Calculated properties

[r²SCAN+rVV10] PbB2S2OF2 (space group Cm): average distance d_avg from O to the 2 nearest atoms = 1.442 Å, average distance d_avg from S to the 2 nearest atoms = 1.960 Å